We ran r2SCAN on Ba6SrCa5 in Cmmm and found that its incompressibility K is 11.5 GPa.
When Zr4TaC4 in I4/m is calculated with r2SCAN, the incompressibility K is 202 GPa.